DFT results

At the HSE06 hybrid DFT level, Ir₄Cu₃ in R3, #146 shows a formation energy of 0.14 eV/atom.
At the PET-OMat-S+D3(BJ) (machine-learned potential) level, CsAgCaTe2 in I-4m2 shows a formation energy of -1.00 eV/atom.
According to MS-PBEl, NbPt in P4/nmm has a formation energy of -0.45 eV/atom.
According to PET-OMat-S (machine-learned potential), Lu₂InS in R3̄m, #166 has a formation energy of -1.14 eV/atom.
At the r2SCAN meta-GGA level, LiIn₂AsS₂ in I4̄m2, #119 shows a formation energy of -0.87 eV/atom.
According to r2SCAN meta-GGA, PbHgSnS₃ in P3m1, #156 has a formation energy of -0.37 eV/atom.
According to HSE06 hybrid DFT, TiCuZnGa in Pmmm, #47 (remark: doubtful: it includes the strain energy of another functional's geometry) has a formation energy of -0.25 eV/atom.
According to HSE06 hybrid DFT, Mo₃Au₂ in I4/mmm, #139 has a formation energy of 0.24 eV/atom.